crystal	case	method	remark	result
methylated amorphous SiO2 (a model of SiOCH), with 2.8 Si-CH3 and 1.4 OH per nm², carrying the product of Ru(chd)(CO)3 → Ru(chd)(CO)2* + CO	H2 adsorbed, slab cell with a surface area of 1.45 nm²	transition-state theory on ωB97M-V//r2SCAN+rVV10	not checked against measurements; one patch of a glass that a learned potential made; the slab may have a lower form	Arrhenius activation energy of molecular desorption at 250 °C 0.01 eV; common logarithm of k_des in s⁻¹ for the molecularly adsorbed species leaving intact at 150 °C 12.1; common logarithm of k_des in s⁻¹ for the molecularly adsorbed species leaving intact at 250 °C 12.2; common logarithm of k_des in s⁻¹ for the molecularly adsorbed species leaving intact at 350 °C 12.1; common logarithm of k_des in s⁻¹ for the molecularly adsorbed species leaving intact at 450 °C 12.1
amorphous InGaZnO4 (cooled at 270 K/ps)	Ga atom (bonded to 4 O at 1.82 to 1.94 Å), defect-free, quenched sample 7	r²SCAN	such values missed their lab check; a learned potential made the glass	⁷¹Ga QCC (C_Q) 18.1 MHz; asymmetry parameter of the nuclear quadrupole interaction 0.49
freestanding (111)-oriented HfO2 thin film 5 cation layers thick, cut from the ferroelectric orthorhombic Pca2_1 phase	bulk P along [001], 2 surface oxygen per face per 45 Å² cell replaced, each by 2 fluorine atoms	r2SCAN+rVV10	not checked against measurements; it may have no barrier to the lower form; only metastable	relative change in interlayer spacing from the bulk value for cation layers 1 and 2 (layer 1 at the positive face of the polarisation) 4.7 %; relative change in interlayer spacing from the bulk value for cation layers 2 and 3 (layer 1 at the positive face of the polarisation) 0.6 %; relative change in interlayer spacing from the bulk value for cation layers 3 and 4 (layer 1 at the positive face of the polarisation) 0.9 %; relative change in interlayer spacing from the bulk value for cation layers 4 and 5 (layer 1 at the positive face of the polarisation) 1.3 %